DFT results

Crystal; System; Method; Remark; Imaginary normal-mode frequency with the remainder of the glass matrix immobilized [cm⁻¹]; Distance d between the Si at the site of attack and the leaving Si [Å]; Si–H attack distance (target atom to the attacking atom of the molecule) [Å]; Distance d(H–H) between the molecule's attacking atom and the atom being transferred [Å]; Leaving Si–transferred H separation [Å]
amorphous hydrogenated silicon carbide (a-SiC:H) containing 42 at.% hydrogen (Si40C44H60 model); reaction Si-Si + H2 → Si-H + H-Si of one molecule with one Si-Si bond, at one 2.49 Å bond picked for a low product, with the attacked Si bonded to 3 C and 1 Si, and the leaving Si to 1 H, 2 C and 1 Si at angles of 96°, 107° and 119° to the bond, at the transition state; r2SCAN+rVV10; "the glass is a bond-switching model; other bonds change too"; 1110; 2.81; 1.66; 1.05; 1.89